Compound	Functional	Remark	Result	experiment
tetragonal MoSi2(001)/tetragonal Ni3P(110) interface	r2SCAN+rVV10	-	work of interfacial separation 3.10 J/m2; smallest cross-interface atomic separation 2.18 Å; contact potential difference (CPD) -0.26 eV	-
Ag–diamond(110) interface	r2SCAN with HSE06 band edges	this method failed its lab check	Schottky barrier Φn 3.75 eV; Schottky barrier Φp 1.55 eV	Ag on C (diamond): Schottky barrier for holes 1.65 eV (film, (100) face, 298 to 973 K, B-doped about 1e17 cm-3, I-V thermionic emission fit)
TiPt3 on AlN(10-10)	r2SCAN with HSE06 band edges	this method failed its lab check	Schottky barrier Φn 2.99 eV; Schottky barrier Φp 2.62 eV	-
D0a TaNi3(100)/orthorhombic SrCaSi(100) interface	r2SCAN+rVV10	this method failed a lab check: work of separation	work of interfacial separation 1.73 J/m2	-
TiOs–3C-SiC(100) interface	r2SCAN	-	interfacial energy γ 2.03 J/m2	-
Cr–c-BN(110) interface	r2SCAN with HSE06 band edges	this method failed its lab check	Schottky barrier Φn 2.92 eV; Schottky barrier Φp 2.86 eV	-
Pm-3m TiTc(100) on Fm-3m VN(100)	r2SCAN+rVV10	-	work of interfacial separation 3.09 J/m2; smallest cross-interface atomic separation 2.11 Å; contact potential difference (CPD) 0.45 eV	-
junction between AlAsP (50% P) and AlAs, strained to AlAs0.6875P0.3125 (001)	HSE06+SOC	-	ΔEc (second layer relative to the first layer) 0.149 eV; ΔEv (first layer relative to the second layer) -0.260 eV; calculated energy gap of the first layer 2.007 eV; calculated energy gap of the second layer 1.896 eV	-
hexagonal Ho(0001)/orthorhombic V2MoO8(010) interface	r2SCAN+rVV10	this method failed a lab check: work of separation	work of interfacial separation 7.70 J/m2	-
orthorhombic BaPd(010)/tetragonal ZrO2(001) interface	r2SCAN+rVV10	this method failed a lab check: work of separation	work of interfacial separation 0.73 J/m2	-
orthorhombic BaB2Se6(001)/tetragonal CdZnTe2(100) [zincblende (110)] interface	r2SCAN+rVV10	-	work of interfacial separation 0.28 J/m2; smallest cross-interface atomic separation 2.87 Å; dipole-induced potential shift at the interface -0.09 eV	-
orthorhombic SrNbO3(100)/monoclinic YTaO4(001) interface	r2SCAN+rVV10	-	smallest cross-interface atomic separation 2.06 Å; dipole-induced potential shift at the interface 0.35 eV	-
Ni3Si–Si(111) interface, with segregated Hf	r2SCAN	-	interfacial energy γ 0.10 J/m2	-
tetragonal InGaSb2(001) [zincblende (100)]/tetragonal ZnGa2Te4(001) interface	r2SCAN+rVV10	-	work of interfacial separation 1.24 J/m2; smallest cross-interface atomic separation 2.59 Å; dipole-induced potential shift at the interface -0.44 eV	-
NiAl–O-terminated diamond(110) interface	r2SCAN with HSE06 band edges	this method failed its lab check	Schottky barrier Φn 3.70 eV; Schottky barrier Φp 1.60 eV	-
W3Re–a-HfSiO4 interface	r2SCAN	a learned potential made the glass	separated-electrode WF 4.238 eV; unrelaxed work of adhesion 1.962 J/m2	-
Cu3Au(111) on Sn-ended Zr2SnC(0001) (211 MAX structure)	r2SCAN+rVV10	-	work of separation (WoS) 2.30 J/m2; work of adhesion (capped at twice the metal surface energy) 2.30 J/m2; equilibrium wetting angle θeq 66 deg; vertical distance across the interface 2.34 Å	-
tetragonal ZnSnP2(110)/cubic AlP(110) interface	r2SCAN+rVV10	-	work of separation (WoS) 2.11 J/m2; min. cross-interface atomic distance 2.34 Å; dipole-induced energy shift at the interface 0.03 eV	-
a-Hf0.9Sr0.1O1.9/4H-SiC	r2SCAN with hybrid band edges	a learned potential made the glass; this method failed a lab check: barrier for electrons	ΔEc (barrier for electrons) 0.834 eV	-
L12 VRh3(100)/TiO2(112) (I41/amd) interface	r2SCAN+rVV10	-	smallest cross-interface atomic separation 1.79 Å; dipole-induced potential shift at the interface -0.51 eV	-
a-TiO2/3C-SiC	r2SCAN with hybrid band edges	a learned potential made the glass; this method failed its lab check	ΔEc (barrier for electrons) 0.637 eV; ΔEv (barrier for holes) 1.802 eV	-
crystalline Ag3Mo–a-HfO2 interface, with 4.5 interfacial O atoms per nm²	r2SCAN with HSE06 band edges	a learned potential made the glass; doubtful	Schottky barrier Φp 2.953 eV	-
LaRh2–CdTe(110) interface	r2SCAN with HSE06 band edges	this method failed its lab check	Schottky barrier Φn 0.08 eV; Schottky barrier Φp 1.17 eV	-
tetragonal GeO2(110)/perovskite LaLuO3(001) interface	r2SCAN+rVV10 with HSE06 band edges	-	ΔEv (film relative to the substrate) -0.77 eV; ΔEc (film relative to the substrate) -3.58 eV	-
rhombohedral LiPb(11-20)/trigonal BaMg2As2(0001) interface	r2SCAN+rVV10	this method failed a lab check: work of separation	work of interfacial separation 0.70 J/m2	-
Al3Sc(111)/B-ended VB2(0001) interface	r2SCAN+rVV10	-	work of separation (WoS) 3.28 J/m2; work of adhesion (capped at twice the metal surface energy) 3.00 J/m2; equilibrium wetting angle θeq 0 deg; vertical distance across the interface 1.83 Å	-
VNi3 on Ge(110)	r2SCAN	-	interfacial energy γ 0.52 J/m2	-
Im-3m Ra(110) on P21/m HfS3(001)	r2SCAN+rVV10	-	smallest cross-interface atomic separation 3.13 Å; dipole-induced potential shift at the interface -2.35 eV	-
a-Al0.8Ca0.2O1.2N0.13/GaN	dielectric-dependent PBE0	a learned potential made the glass	calculated gate dielectric bandgap 6.132 eV	-
ML MoSe2 supported on Sb(0001)	r2SCAN+rVV10 with HSE06 band edges	this method failed a lab check: a barrier's change between two contacts, against spectra	Schottky barrier Φn 0.384 eV; Schottky barrier Φp 1.421 eV	-
tetragonal CuGaSe2(110)/cubic Si(110) interface	r2SCAN+rVV10	-	work of separation (WoS) 2.05 J/m2; min. cross-interface atomic distance 2.23 Å; dipole-induced energy shift at the interface -0.28 eV	-
trigonal SrGeTeO6(11-22)/trigonal Ge2Sb2Te5(0001) interface	r2SCAN+rVV10 with HSE06 band edges	-	ΔEv (film relative to the substrate) -3.28 eV; ΔEc (film relative to the substrate) 1.63 eV	-